Relaxed structures from a DFT study of interstitial Cu at the Cd core of the Frank partial of interstitial type in CdTe (F-43m)

They can include metastable forms and reference structures, such as a clean host or a free molecule. Learned potentials proposed many of the starting structures, and made any amorphous part.

The defect in the dipole's cell (Cd312CuTe312, charge +3), relaxed in r2SCAN:
625
Lattice="24.1519 -24.6526 0.0031 23.9229 24.6526 -0.1369 0 0 18.5481" pbc="T T T"
Te 33.364 -8.537 -0.07
Cd 36.164 -8.134 -0.054
Te 22.647 -0.444 -0.058
Cd 25.354 0.476 -0.064
Te 25.318 3.325 -0.077
Te 33.505 3.478 -0.059
Cd 19.751 4.248 -0.051
Cd 28.02 4.266 -0.087
Te 19.879 7.13 -0.075
Te 28.037 7.116 -0.093
Te 35.99 7.953 -0.122
Cd 30.672 8.203 -0.087
Cd 38.529 9.325 -0.11
Te 30.757 11.056 -0.106
Te 14.656 11.608 -0.075
Cd 25.381 11.803 -0.106
Cd 17.431 12.16 -0.084
Cd 33.281 12.41 -0.113
Cd 28.093 15.654 -0.119
Te 28.089 18.488 -0.126
Cd 25.452 -22.221 -0.006
Te 25.28 -19.401 -0.015
Cd 27.922 -18.434 -0.018
Te 20.002 -15.701 -0.009
Te 27.92 -15.617 -0.023
Cd 30.614 -14.784 -0.024
Cd 22.642 -14.649 -0.02
Te 14.707 -12.503 0.023
Te 30.626 -11.962 -0.036
Te 22.645 -11.819 -0.023
Cd 33.395 -11.406 -0.046
Cd 17.278 -11.234 -0.002
Cd 25.313 -10.84 -0.033
Te 9.509 -9.419 0.013
Te 17.381 -8.394 -0.005
Cd 12.066 -8.122 0.032
Te 25.362 -7.997 -0.042
Cd 19.959 -7.154 -0.026
Cd 28.058 -7.094 -0.048
Te 36.148 -5.244 -0.007
Cd 6.781 -5.089 0.022
Cd 38.954 -4.767 -0.049
Te 19.995 -4.296 -0.03
Cd 30.878 -3.37 -0.047
Cd 22.665 -3.3 -0.048
Te 6.713 -2.271 0.009
Te 38.7 -1.949 -0.009
Cd 4.055 -1.383 0.002
Cd 17.071 0.31 -0.039
Te 17.029 3.318 0.01
Cd 35.839 5.128 -0.028
Te 11.865 8.543 0.022
Cd 14.705 8.734 -0.047
Te 12.236 -5.302 0.056
Cd 11.826 5.784 0.301
Cu 36.933 -0.299 0.974
Te 8.062 1.565 2.017
Cd 40.437 -1.386 2.144
Cd 13.675 -1.008 2.094
Cd 45.479 2.397 2.145
Cd 32.101 -7.458 2.248
Te 40.274 -5.828 2.209
Cd 43.037 -5.17 2.209
Te 16.025 -4.663 2.24
Te 32.099 -4.561 2.244
Cd 26.759 -3.303 2.244
Te 43.053 -2.356 2.18
Cd 8.056 -1.231 2.24
Te 34.843 -1.024 2.22
Te 26.803 -0.447 2.234
Cd 29.514 0.463 2.197
Cd 5.362 2.397 2.196
Te 29.434 3.324 2.233
Te 12.864 4.095 2.238
Cd 23.899 4.236 2.244
Cd 32.065 4.417 2.249
Cd 40.032 5.804 2.213
Te 23.966 7.085 2.235
Te 32.089 7.283 2.216
Cd 26.657 8.042 2.229
Cd 18.601 8.198 2.244
Cd 34.549 8.769 2.165
Te 26.737 10.887 2.217
Te 18.663 11.059 2.231
Te 34.69 11.597 2.19
Cd 21.389 11.855 2.221
Cd 29.387 11.944 2.218
Te 21.432 14.694 2.205
Te 29.465 14.789 2.205
Cd 24.122 15.603 2.202
Cd 16.115 15.992 2.213
Cd 32.051 16 2.213
Te 24.121 18.436 2.186
Cd 26.771 19.431 2.19
Cd 24.118 23.233 2.17
Te 24.184 -23.252 2.282
Te 21.372 -19.446 2.31
Te 29.192 -19.444 2.286
Cd 24.006 -18.423 2.306
Te 16.038 -16.046 2.339
Te 31.921 -15.759 2.284
Te 23.955 -15.6 2.301
Cd 18.637 -14.873 2.323
Cd 26.615 -14.642 2.291
Te 34.696 -12.378 2.299
Te 18.674 -12.049 2.315
Te 26.627 -11.812 2.288
Cd 13.304 -11.707 2.336
Cd 29.326 -10.964 2.281
Cd 21.289 -10.911 2.299
Te 37.468 -9.131 2.263
Te 21.336 -8.067 2.291
Te 29.353 -8.121 2.269
Cd 15.965 -7.516 2.282
Cd 24.002 -7.072 2.28
Te 8.233 -5.828 2.323
Te 24.064 -4.22 2.264
Cd 34.86 -4.036 2.251
Cd 18.583 -3.392 2.289
Te 2.828 -2.387 2.329
Te 18.526 -0.51 2.285
Cd 21.223 0.473 2.257
Te 40.519 1.41 2.282
Te 21.175 3.332 2.265
Cd 15.652 4.567 2.255
Te 37.428 4.621 2.254
Cd 7.691 6.084 2.285
Te 15.851 7.485 2.261
Cd 13.358 12.65 2.252
Te 13.442 -8.878 2.366
Cd 10.812 -4.574 2.372
Cd 10.538 9.443 2.372
Te 10.874 -1.738 2.452
Cd 37.688 1.835 2.453
Cd 36.83 -0.267 4.29
Cd 33.435 0.598 4.272
Te 36.109 -5.154 4.545
Cd 38.934 -4.914 4.515
Te 38.984 -2.097 4.478
Cd 44.406 -1.431 4.469
Te 30.878 -0.546 4.55
Cd 25.368 0.472 4.549
Te 44.382 1.375 4.528
Te 3.982 1.452 4.496
Cd 8.95 2.362 4.55
Te 33.578 3.449 4.514
Cd 28.011 4.266 4.545
Te 41.427 5.072 4.533
Cd 35.902 5.268 4.543
Cd 11.781 5.446 4.453
Te 28.05 7.115 4.542
Te 35.939 8.069 4.515
Cd 30.7 8.184 4.543
Cd 38.511 9.346 4.5
Te 22.694 10.864 4.54
Te 30.767 11.039 4.533
Cd 25.378 11.814 4.534
Cd 17.4 12.127 4.545
Cd 33.31 12.363 4.531
Te 25.44 14.656 4.524
Te 17.402 14.967 4.526
Cd 20.147 15.675 4.527
Cd 28.095 15.673 4.52
Te 20.163 18.5 4.515
Te 28.112 18.509 4.503
Cd 22.848 19.404 4.513
Te 22.868 22.234 4.491
Cd 25.484 -22.239 4.564
Te 25.284 -19.415 4.619
Cd 20.115 -18.499 4.65
Cd 27.927 -18.447 4.606
Te 20.023 -15.698 4.641
Te 27.916 -15.626 4.604
Cd 30.604 -14.784 4.585
Cd 22.657 -14.64 4.627
Te 14.71 -12.485 4.646
Te 30.628 -11.96 4.596
Te 22.647 -11.812 4.622
Cd 33.391 -11.365 4.616
Cd 17.273 -11.202 4.621
Cd 25.316 -10.844 4.612
Te 33.361 -8.509 4.582
Te 17.361 -8.363 4.601
Cd 36.144 -8.055 4.556
Te 25.359 -8.002 4.601
Cd 19.954 -7.164 4.608
Cd 28.056 -7.11 4.593
Cd 6.803 -5.047 4.618
Te 20.001 -4.306 4.589
Te 28.118 -4.251 4.576
Cd 14.707 -3.91 4.631
Cd 30.848 -3.458 4.567
Cd 22.667 -3.3 4.578
Te 6.821 -2.22 4.584
Cd 4.136 -1.365 4.624
Te 22.659 -0.445 4.564
Cd 17.114 0.399 4.612
Cd 41.777 2.292 4.644
Te 25.316 3.321 4.562
Te 16.98 3.353 4.571
Cd 19.729 4.245 4.575
Te 8.969 5.167 4.61
Te 19.874 7.127 4.565
Cd 22.591 8.012 4.554
Te 11.845 8.297 4.624
Cd 14.654 8.693 4.566
Te 14.623 11.562 4.573
Te 9.52 -9.454 4.666
Cd 12.045 -8.085 4.688
Te 14.585 -1.055 4.683
Te 12.151 -5.254 4.759
Te 11.694 1.765 4.944
Cd 11.535 -1.093 5.083
Cd 37.837 2.056 5.428
Cd 40.564 -1.355 6.657
Te 40.271 -5.86 6.817
Cd 43.02 -5.187 6.825
Cd 34.914 -3.868 6.794
Te 43.131 -2.37 6.8
Te 35.063 -0.86 6.78
Te 7.65 1.409 6.816
Te 40.245 1.395 6.816
Cd 32.096 4.354 6.831
Te 37.409 4.473 6.782
Cd 39.941 5.819 6.793
Te 32.104 7.233 6.846
Cd 29.387 11.942 6.846
Te 21.433 14.689 6.847
Te 29.455 14.786 6.842
Cd 24.121 15.606 6.843
Cd 16.12 15.964 6.845
Cd 32.037 16.004 6.837
Te 24.134 18.441 6.835
Cd 26.79 19.436 6.823
Cd 24.139 23.242 6.802
Te 24.302 -23.239 6.937
Te 29.19 -19.397 6.94
Cd 24.026 -18.42 6.945
Te 31.906 -15.714 6.917
Te 23.977 -15.597 6.941
Cd 18.616 -14.871 6.948
Cd 26.639 -14.641 6.931
Te 34.701 -12.418 6.914
Te 18.655 -12.044 6.943
Te 26.646 -11.808 6.926
Cd 29.345 -10.951 6.917
Cd 21.274 -10.914 6.938
Te 37.461 -9.105 6.861
Te 21.323 -8.069 6.93
Te 29.384 -8.104 6.907
Cd 15.993 -7.58 6.95
Cd 32.128 -7.393 6.902
Cd 23.989 -7.074 6.916
Te 16.111 -4.733 6.929
Te 32.161 -4.503 6.882
Te 24.038 -4.223 6.907
Cd 18.63 -3.377 6.91
Cd 26.732 -3.311 6.893
Te 2.856 -2.38 6.931
Te 18.571 -0.502 6.907
Te 26.764 -0.455 6.881
Cd 21.257 0.477 6.886
Cd 29.459 0.469 6.87
Cd 5.041 2.446 6.901
Cd 45.605 2.392 6.852
Te 21.166 3.337 6.894
Te 29.438 3.323 6.858
Cd 23.889 4.237 6.878
Cd 7.704 6.144 6.916
Te 23.97 7.086 6.871
Te 15.828 7.466 6.898
Cd 26.661 8.044 6.856
Cd 18.595 8.194 6.883
Cd 34.556 8.738 6.882
Cd 10.542 9.381 6.915
Te 26.735 10.889 6.853
Te 18.655 11.052 6.866
Te 34.697 11.567 6.857
Cd 21.385 11.848 6.858
Cd 13.349 12.672 6.884
Te 21.401 -19.454 6.969
Te 16.007 -16.034 6.957
Cd 13.309 -11.736 6.972
Te 13.456 -8.909 6.982
Te 8.171 -5.823 6.966
Cd 8.067 -1.399 6.974
Cd 15.911 4.515 6.963
Cd 10.704 -4.503 7.094
Te 12.983 4.707 7.106
Te 10.746 -1.732 7.608
Te 12.001 2.13 7.653
Te 14.55 -0.901 8.82
Cd 9.208 2.527 8.813
Cd 33.511 0.476 8.969
Te 36.168 -5.082 9.105
Te 39.328 -2.097 9.133
Cd 36.701 -1.425 9.054
Cd 44.388 -1.402 9.128
Te 44.22 1.403 9.113
Cd 41.602 2.386 9.081
Cd 35.872 4.986 9.109
Te 41.359 5.144 9.138
Te 36.005 7.851 9.137
Cd 38.505 9.307 9.148
Te 20.156 18.518 9.147
Cd 22.837 19.431 9.143
Te 22.858 22.264 9.126
Te 30.647 -11.94 9.239
Cd 33.418 -11.366 9.233
Cd 25.313 -10.848 9.24
Te 33.397 -8.493 9.214
Te 25.355 -8.006 9.232
Cd 36.177 -8.018 9.16
Cd 28.052 -7.117 9.219
Cd 39.017 -4.902 9.152
Te 19.992 -4.296 9.247
Te 28.117 -4.259 9.208
Cd 14.687 -3.74 9.162
Cd 30.839 -3.448 9.187
Cd 22.661 -3.301 9.233
Te 30.883 -0.548 9.171
Te 22.649 -0.444 9.219
Cd 17.073 0.306 9.237
Cd 25.359 0.471 9.21
Te 25.313 3.32 9.194
Te 33.517 3.363 9.151
Cd 19.751 4.248 9.226
Cd 28.008 4.27 9.169
Te 9.053 5.267 9.224
Te 19.877 7.131 9.203
Te 28.047 7.117 9.173
Cd 22.594 8.015 9.189
Cd 30.698 8.177 9.151
Cd 14.705 8.731 9.226
Te 22.687 10.867 9.183
Te 30.766 11.034 9.158
Te 14.661 11.604 9.191
Cd 25.375 11.808 9.172
Cd 17.437 12.153 9.189
Cd 33.296 12.383 9.165
Te 25.427 14.65 9.168
Te 17.416 14.989 9.17
Cd 20.162 15.693 9.165
Cd 28.083 15.66 9.161
Te 28.079 18.493 9.158
Cd 25.445 -22.222 9.311
Te 25.281 -19.401 9.276
Cd 20.089 -18.503 9.274
Cd 27.923 -18.427 9.263
Te 20.008 -15.698 9.266
Te 27.93 -15.608 9.256
Cd 30.623 -14.764 9.252
Cd 22.646 -14.649 9.254
Te 14.698 -12.513 9.295
Te 22.645 -11.82 9.252
Cd 17.268 -11.238 9.272
Te 9.517 -9.444 9.29
Te 17.377 -8.396 9.27
Cd 12.07 -8.134 9.307
Cd 19.954 -7.155 9.251
Te 12.239 -5.312 9.33
Cd 6.771 -5.084 9.301
Te 6.696 -2.267 9.29
Cd 4.033 -1.384 9.291
Te 3.917 1.435 9.264
Te 17.03 3.315 9.287
Te 11.864 8.546 9.296
Cd 11.826 5.786 9.572
Te 34.969 -1.034 11.246
Te 8.07 1.565 11.293
Cd 34.891 -3.995 11.416
Cd 13.675 -1.011 11.366
Te 40.364 1.344 11.411
Cd 32.059 4.401 11.441
Cd 34.594 8.707 11.431
Te 37.471 -9.113 11.466
Te 29.367 -8.112 11.541
Cd 32.115 -7.435 11.537
Te 40.287 -5.86 11.485
Te 16.027 -4.667 11.515
Te 32.131 -4.54 11.503
Te 24.065 -4.22 11.544
Cd 26.761 -3.304 11.537
Te 43.149 -2.374 11.475
Cd 8.056 -1.231 11.513
Te 26.803 -0.447 11.52
Cd 21.228 0.473 11.536
Cd 29.504 0.493 11.498
Cd 5.373 2.401 11.476
Cd 45.422 2.376 11.474
Te 21.179 3.333 11.541
Te 29.426 3.339 11.493
Te 12.866 4.098 11.509
Cd 23.905 4.236 11.521
Cd 15.655 4.569 11.529
Te 37.369 4.656 11.507
Cd 39.976 5.844 11.481
Te 23.971 7.085 11.507
Te 32.105 7.266 11.464
Te 15.853 7.487 11.535
Cd 26.663 8.04 11.495
Cd 18.602 8.206 11.522
Te 26.739 10.885 11.487
Te 18.659 11.068 11.516
Te 34.71 11.546 11.46
Cd 21.386 11.863 11.503
Cd 29.392 11.935 11.476
Cd 13.358 12.662 11.502
Te 21.421 14.704 11.497
Te 29.466 14.782 11.472
Cd 24.111 15.614 11.484
Cd 16.128 15.961 11.498
Cd 32.051 15.997 11.476
Te 24.101 18.449 11.475
Cd 26.755 19.436 11.473
Cd 18.891 19.459 11.481
Cd 24.08 23.231 11.482
Te 24.136 -23.252 11.583
Te 21.358 -19.46 11.602
Te 29.2 -19.44 11.562
Cd 23.992 -18.426 11.59
Te 16.018 -16.015 11.614
Te 31.925 -15.75 11.559
Te 23.95 -15.602 11.579
Cd 18.633 -14.868 11.589
Cd 26.611 -14.641 11.567
Te 34.698 -12.366 11.577
Te 18.671 -12.046 11.589
Te 26.632 -11.809 11.562
Cd 13.307 -11.722 11.615
Cd 29.331 -10.956 11.554
Cd 21.287 -10.91 11.571
Te 13.445 -8.891 11.642
Te 21.335 -8.067 11.565
Cd 15.965 -7.521 11.559
Cd 24.001 -7.071 11.554
Te 8.234 -5.831 11.593
Cd 10.813 -4.577 11.642
Cd 18.584 -3.393 11.568
Te 2.796 -2.382 11.62
Cd 40.555 -1.437 11.629
Te 18.531 -0.51 11.561
Cd 7.698 6.092 11.558
Cd 10.541 9.454 11.646
Te 10.874 -1.74 11.724
Cd 37.881 2.115 12.404
Cd 36.894 -0.408 13.219
Te 36.156 -5.222 13.691
Cd 11.788 5.451 13.725
Cd 25.484 -22.237 13.837
Cd 36.165 -8.124 13.784
Cd 38.978 -4.946 13.801
Cd 30.898 -3.423 13.823
Te 30.911 -0.501 13.837
Te 22.667 -0.443 13.843
Cd 25.377 0.475 13.836
Te 44.206 1.376 13.825
Te 3.979 1.453 13.767
Cd 41.576 2.282 13.775
Cd 8.965 2.366 13.821
Te 25.329 3.324 13.838
Te 16.983 3.357 13.846
Te 33.503 3.594 13.801
Cd 28.028 4.268 13.837
Te 41.351 5.062 13.804
Te 19.877 7.131 13.84
Te 28.057 7.116 13.81
Cd 22.596 8.014 13.827
Te 35.957 8.059 13.827
Cd 30.707 8.181 13.789
Cd 14.657 8.704 13.836
Cd 38.524 9.352 13.804
Te 22.695 10.866 13.816
Te 30.772 11.037 13.792
Te 14.62 11.574 13.832
Cd 25.381 11.814 13.805
Cd 17.396 12.143 13.831
Cd 33.315 12.357 13.778
Te 25.44 14.656 13.795
Te 17.387 14.987 13.838
Cd 20.135 15.692 13.818
Cd 28.097 15.669 13.788
Te 20.134 18.521 13.827
Te 28.112 18.507 13.774
Cd 22.823 19.417 13.803
Te 22.809 22.251 13.809
Te 25.29 -19.413 13.892
Cd 20.067 -18.52 13.922
Cd 27.932 -18.443 13.879
Te 19.997 -15.715 13.914
Te 27.916 -15.622 13.879
Cd 30.605 -14.782 13.86
Cd 22.634 -14.649 13.899
Te 14.713 -12.483 13.934
Te 30.626 -11.958 13.871
Te 22.642 -11.819 13.893
Cd 33.387 -11.362 13.898
Cd 17.278 -11.202 13.901
Cd 25.312 -10.842 13.881
Te 9.524 -9.459 13.926
Te 33.365 -8.502 13.869
Te 17.364 -8.363 13.879
Te 25.365 -7.998 13.873
Cd 19.957 -7.163 13.885
Cd 28.061 -7.093 13.856
Cd 6.802 -5.047 13.886
Te 20.005 -4.305 13.867
Te 28.161 -4.231 13.855
Cd 14.708 -3.911 13.904
Cd 22.672 -3.298 13.858
Te 6.818 -2.22 13.855
Te 39.009 -2.115 13.86
Cd 4.133 -1.363 13.898
Cd 44.334 -1.435 13.853
Cd 17.116 0.402 13.885
Cd 19.732 4.248 13.85
Te 8.976 5.171 13.881
Cd 35.881 5.264 13.855
Te 11.849 8.302 13.895
Cd 12.046 -8.087 13.957
Te 12.153 -5.256 14.029
Te 14.59 -1.057 13.954
Te 11.708 1.77 14.217
Cd 11.542 -1.088 14.352
Cd 33.329 0.822 14.369
Cd 37.165 1.719 15.111
Te 37.446 -9.117 16.138
Cd 42.982 -5.146 16.131
Cd 34.954 -4.61 16.119
Te 42.939 -2.321 16.143
Te 35.251 -0.249 16.113
Te 7.661 1.409 16.082
Te 40.074 1.427 16.134
Cd 45.56 2.397 16.085
Te 29.451 3.328 16.15
Cd 39.883 5.726 16.107
Te 23.976 7.086 16.142
Te 32.077 7.311 16.142
Cd 26.667 8.042 16.128
Te 26.74 10.886 16.121
Te 18.654 11.058 16.143
Te 34.687 11.603 16.127
Cd 21.385 11.851 16.133
Cd 29.393 11.937 16.11
Te 21.433 14.693 16.125
Te 29.46 14.782 16.107
Cd 24.124 15.605 16.115
Cd 32.04 16.005 16.095
Te 24.135 18.44 16.105
Cd 26.791 19.434 16.094
Cd 24.14 23.247 16.088
Te 24.262 -23.235 16.187
Te 21.39 -19.451 16.226
Te 29.197 -19.396 16.209
Cd 24.02 -18.418 16.209
Te 15.989 -16.108 16.248
Te 31.908 -15.717 16.189
Te 23.965 -15.596 16.211
Cd 18.589 -14.9 16.226
Cd 26.629 -14.642 16.202
Te 34.703 -12.426 16.185
Te 18.651 -12.066 16.218
Te 26.636 -11.809 16.198
Cd 29.336 -10.959 16.191
Cd 21.268 -10.924 16.212
Te 21.327 -8.076 16.204
Te 29.362 -8.108 16.179
Cd 15.994 -7.576 16.225
Cd 32.091 -7.401 16.183
Cd 23.993 -7.073 16.189
Te 8.175 -5.822 16.23
Te 40.222 -5.801 16.176
Te 16.11 -4.73 16.205
Te 32.172 -4.483 16.166
Te 24.057 -4.22 16.18
Cd 18.63 -3.375 16.184
Cd 26.753 -3.301 16.168
Te 2.852 -2.38 16.203
Cd 8.075 -1.4 16.239
Te 18.57 -0.5 16.181
Te 26.784 -0.445 16.168
Cd 21.255 0.48 16.159
Cd 29.487 0.46 16.178
Cd 5.055 2.449 16.163
Te 21.171 3.339 16.167
Cd 23.897 4.238 16.152
Te 37.307 4.369 16.175
Cd 15.911 4.522 16.236
Cd 32.078 4.454 16.16
Cd 7.711 6.142 16.189
Te 15.827 7.474 16.169
Cd 18.596 8.198 16.157
Cd 34.537 8.783 16.157
Cd 10.544 9.375 16.187
Cd 13.355 12.664 16.155
Cd 16.093 16.009 16.153
Cd 13.309 -11.724 16.254
Te 13.455 -8.899 16.258
Cd 40.315 -1.359 16.297
Cd 10.707 -4.499 16.362
Te 12.984 4.712 16.38
Te 10.753 -1.729 16.875
Te 12.007 2.133 16.927
Te 14.548 -0.896 18.095
Cd 37.866 1.64 18.143
Cd 9.209 2.524 18.087
Cd 14.685 -3.735 18.435
Cd 44.366 -1.439 18.414
Cd 33.714 0.596 18.435
Te 44.251 1.376 18.366
Cd 41.624 2.304 18.412
Te 41.375 5.082 18.4
Te 25.437 14.644 18.433
Te 17.411 14.999 18.448
Cd 20.157 15.705 18.437
Te 20.151 18.53 18.421
Cd 22.841 19.422 18.415
Te 22.844 22.254 18.394
Cd 20.084 -18.504 18.536
Te 28.158 -4.233 18.476
Te 31.017 -0.482 18.452
Te 3.923 1.434 18.518
Te 9.053 5.264 18.5
Cd 22.596 8.012 18.459
Te 22.693 10.863 18.451
